Computed values

According to DFT-LDA, Ti$_{2}$NbAl$_{8}$ (Cm) (remark: doubtful: it includes the strain energy of another functional's geometry) has a mixing enthalpy with respect to C2/m Nb$_{3}$Al$_{8}$ and C2/m Ti$_{3}$Al$_{8}$ of -5.495 meV atom⁻¹.